First-principles data

At the RPBE//r2SCAN+rVV10 level, the etch step Br(g) → Br (on its neighbour Ge), with none of the surface's bonds parted (the first reaction of Br• near the Ge-Ge back bond of (*Ge)GeBr3; once the site has reacted with 2 HBr) on Ge(100)-(2×1), with one H on each dimer atom (1.28 nm² cell) (remark: not checked against measurements; its electronic state is in doubt; without the halogen atom's spin-orbit coupling) shows a reaction energy from the separated reactants to the product of -0.38 eV.
At the r²SCAN level, Zn$_2$SnO$_4$ (P$_{4122}$) with substitutional Zr_Zn on 3.12% of Zn sites, 7.7×10²⁰ /cm³ (ordered neutral dopants, site coordinated by 6 O, undoped-host r2SCAN lattice, point symmetry 2) (remark: not checked against measurements; another form is close in energy, and other methods may prefer it) shows an average distance from Zr to its nearest neighbors of 2.110 Å, a distance from Zr to its closest neighboring atom of 2.020 Å, a maximum nearest-neighbour distance of Zr of 2.215 Å, a magnitude of the Zr off-centring from the lattice site of 0.11 Å, a mean bond distance between the atom to be replaced and its first neighbours in the perfect host crystal of 2.123 Å and an average linear lattice strain if the cell were allowed to relax of 0.474 %.